a-SiC:H with 42 at.% H (modeled as Si40C44H60), reaction Si-H + HCl → Si-Cl + H2 of one molecule with one Si-H bond, at one 1.48 Å bond picked as typical, with the attacked Si bonded to H at 1.48, C at 1.92, C at 1.93 and C at 2.03 Å, and the leaving H to 1 Si, with the molecule beside it, before it reacts by r²SCAN+rVV10 (remark: the glass is a bond-switching model) -> net charge on the attacked Si by Bader partitioning 2.58 e, QTAIM charge of the leaving H atom -0.66 e, Bader effective charge of the Cl atom originating from the molecule -0.37 e, q_Bader(transferred H) 0.32 e
a shorted capacitor of tetragonal (P4mm) KNbO3 (001) between Rh-ended RhAl(001) electrodes, 17 cation planes thick, ending in NbO2, CsCl-type RhAl strained to fit the film, abrupt single-domain model, planes counted from the interface that the polarization points away from by r²SCAN+rVV10 (remark: not checked against measurements; the electrode is strained by up to 5.6%) -> average cation Bader charge in cation layer 7 2.85 e, average cation Bader charge in cation layer 8 0.83 e, average cation Bader charge in cation layer 9 2.85 e, average cation Bader charge in cation layer 10 0.83 e, average cation Bader charge in cation layer 11 2.85 e, average cation Bader charge in cation layer 12 0.83 e
Mo (Im-3m), Al on Mo's site next to a vacancy of Mo, in the lowest form on its migration path by RPBE (remark: a rival form or path lies close; the same calculation in PBEsol missed its lab check) -> defect relaxation volume -6.5 Å3
4H-polytype SiC, (0001) surface with bilayer steps, remaining dangling bonds terminated by H, reaction SiH2(g) → SiH2* (addition to dangling bonds; the Si atom bridges the two sites) at an atom of a step's edge and a top atom bonded to it (bare C and bare Si), 2.62 nm² surface cell by RPBE//r²SCAN+rVV10 (remark: not checked against measurements; a structure isn't fully relaxed) -> ΔE_rxn from the separated reactants to the product -2.77 eV